Simulation summary

Task: estimate the r2SCAN+rVV10 result for Sc₁₀Ga₃Bi₃ (#189).
Answer: near-Fermi-level density of states (DOS, window half-width ≈ 0.4 eV) 0.683 states/eV per atom

Task: estimate the r2SCAN+SOC result for a neutral Ca-on-La antisite (site 1 of 2) in CaLa5S8 (I-4) (28-atom cell).
Answer: near-Fermi-level density of states (DOS, window half-width ≈ 0.4 eV) 0.482 states/eV per atom

Task: estimate the DFT-PBEsol result for W substituting for Mo in Mo2Ru3Ni (P-6m2) (25% W).
Answer: near-Fermi-level density of states (DOS, window half-width ≈ 0.4 eV) 1.175 states/eV per atom

Task: estimate the MS-PBEl result for Sc(Ti) in Ti₂GaC MAX phase (#194) (1 in 16).
Answer: near-Fermi-level density of states (DOS, window half-width ≈ 0.4 eV) 0.377 states/eV per atom

Q: What does DFT-r2SCAN give for Hg(Al) (3-fold site) in NiAl₃ (#62) (1 in 24)?
A: The near-Fermi-level density of states (DOS, window half-width ≈ 0.4 eV) is 0.282 states/eV per atom.

Q: What does DFT-r2SCAN give for KB₆ (#221)?
A: The near-Fermi-level density of states (DOS, window half-width ≈ 0.4 eV) is 0.231 states/eV per atom.

Task: estimate the mBEEF result for Ca₃Au₂Zn₉ (#12).
Answer: near-Fermi-level density of states (DOS, window half-width ≈ 0.4 eV) 0.368 states/eV per atom

Q: What does DFT-PBEsol give for SrAuSi (#194) (remark: doubtful)?
A: The near-Fermi-level density of states (DOS, window half-width ≈ 0.4 eV) is 0.595 states/eV per atom.

Q: What does DFT-PBEsol give for Ca₂CoNaN (#123)?
A: The near-Fermi-level density of states (DOS, window half-width ≈ 0.4 eV) is 0.517 states/eV per atom.

Q: What does DFT-HSE06 give for Cd(Ru) in L12 NbRu₃ (1 in 24)?
A: The near-Fermi-level density of states (DOS, window half-width ≈ 0.4 eV) is 0.785 states/eV per atom.

Q: What does optPBE-vdW give for Ag₂ZnGeTe₄ (#121)?
A: The near-Fermi-level density of states (DOS, window half-width ≈ 0.4 eV) is 0.218 states/eV per atom.

Task: estimate the DFT-PBEsol result for Gd substituting for Y in AlB2-type YB2 (P6/mmm) (1 in 18).
Answer: near-Fermi-level density of states (DOS, window half-width ≈ 0.4 eV) 0.365 states/eV per atom, near-EF spin polarization -1.16 %, total spin magnetic moment of the cell 7.164 μB and maximum local spin moment 6.966 μB

Task: estimate the DFT-HSE06 result for CuGeAsTe (R3m).
Answer: near-Fermi-level density of states (DOS, window half-width ≈ 0.4 eV) 0.190 states/eV per atom

Task: estimate the r2SCAN+SOC result for P(Te) (next to 3 Pd) in HfPdTe₄ (#164) (1 in 16).
Answer: near-Fermi-level density of states (DOS, window half-width ≈ 0.4 eV) 0.312 states/eV per atom

Q: What does DFT-r2SCAN give for Bᵢ[0] in Mn₃Fe₃Ge₂ (#187) (24-atom cell)?
A: The near-Fermi-level density of states (DOS, window half-width ≈ 0.4 eV) is 0.679 states/eV per atom, the near-EF spin polarization is -30.67 %, the total spin magnetic moment of the cell is 51.21 μB and the maximum local spin moment is 3.446 μB.

Task: estimate the BEEF-vdW result for Hᵢ[0] in WPt₂Ni₂ (#12) (30-atom cell).
Answer: near-Fermi-level density of states (DOS, window half-width ≈ 0.4 eV) 0.789 states/eV per atom

Q: What does DFT-r2SCAN give for Ge(Si)[0] in ordered TiSi₀.₅Ge₀.₅ (#47) (32-atom cell)?
A: The near-Fermi-level density of states (DOS, window half-width ≈ 0.4 eV) is 0.560 states/eV per atom.

Task: estimate the DFT-r2SCAN result for YCu₃Ga₂ (#191).
Answer: near-Fermi-level density of states (DOS, window half-width ≈ 0.4 eV) 0.427 states/eV per atom

Q: What does DFT-HSE06 give for a neutral Y-on-Mn antisite defect in YMn2Ge2 (I4/mmm) (25-atom supercell)?
A: The near-Fermi-level density of states (DOS, window half-width ≈ 0.4 eV) is 0.277 states/eV per atom, the near-EF spin polarization is -26.37 %, the total spin magnetic moment of the cell is 34.5 μB and the maximum local spin moment is 4.041 μB.

Task: estimate the DFT-HSE06 result for Mn3Rh2Se8 (C2/m) (remark: not the ground state).
Answer: near-Fermi-level density of states (DOS, window half-width ≈ 0.4 eV) 0.135 states/eV per atom, near-EF spin polarization 88.30 % and maximum local spin moment 4.619 μB

Task: estimate the DFT-PBEsol result for PdAu₂Sn₃ (#167).
Answer: near-Fermi-level density of states (DOS, window half-width ≈ 0.4 eV) 0.372 states/eV per atom

Task: estimate the DFT (LDA) result for MgPd₂Cu (#139).
Answer: near-Fermi-level density of states (DOS, window half-width ≈ 0.4 eV) 0.239 states/eV per atom

Task: estimate the DFT-PBEsol result for Ru(Ir) in UIr₂Ge₂ (#139) (1 in 10) (remark: not the ground state).
Answer: near-Fermi-level density of states (DOS, window half-width ≈ 0.4 eV) 1.568 states/eV per atom, near-EF spin polarization 65.10 %, total spin magnetic moment of the cell 10.83 μB and maximum local spin moment 1.946 μB

Task: estimate the mBEEF result for NbPtGe (#62).
Answer: near-Fermi-level density of states (DOS, window half-width ≈ 0.4 eV) 0.559 states/eV per atom

Task: estimate the DFT-PBEsol result for Bᵢ[0] in CaLaCo₄P₄ (#123) (40-atom cell).
Answer: near-Fermi-level density of states (DOS, window half-width ≈ 0.4 eV) 0.669 states/eV per atom, near-EF spin polarization 11.07 %, total spin magnetic moment of the cell 7.268 μB and maximum local spin moment 0.474 μB

Task: estimate the DFT-HSE06 result for LaPd₆Bi (#123).
Answer: near-Fermi-level density of states (DOS, window half-width ≈ 0.4 eV) 0.291 states/eV per atom

Task: estimate the DFT-r2SCAN result for Sb(Se) (next to 1 Mo and 2 Nb) in NbMo₃S₆Se₂ (#6) (1 in 4).
Answer: near-Fermi-level density of states (DOS, window half-width ≈ 0.4 eV) 0.229 states/eV per atom

Task: estimate the DFT (LDA) result for Ti₃Mo₂Ni (#123).
Answer: near-Fermi-level density of states (DOS, window half-width ≈ 0.4 eV) 1.105 states/eV per atom

Q: What does DFT-PBEsol give for Va(Si)[0] (next to 4 Co, 2 Ge and 2 Ni) in Co₂Ni₂GeSi₃ (#6) (32-atom cell)?
A: The near-Fermi-level density of states (DOS, window half-width ≈ 0.4 eV) is 0.467 states/eV per atom.

Task: estimate the DFT-r2SCAN result for Zn(Pd) (11-fold site) in NbPd₅Al (#123) (1 in 20).
Answer: near-Fermi-level density of states (DOS, window half-width ≈ 0.4 eV) 0.666 states/eV per atom

Q: What does DFT-PBEsol give for Sb(Ta) in TaNbSi₃C₅ (#156) (1 in 4)?
A: The near-Fermi-level density of states (DOS, window half-width ≈ 0.4 eV) is 0.334 states/eV per atom.

Q: What does DFT-PBEsol give for Mn substituting for Ni in WNiAl2 (Fm-3m) (25% Mn)?
A: The near-Fermi-level density of states (DOS, window half-width ≈ 0.4 eV) is 0.802 states/eV per atom, the near-EF spin polarization is -3.33 % and the maximum local spin moment is 2.611 μB.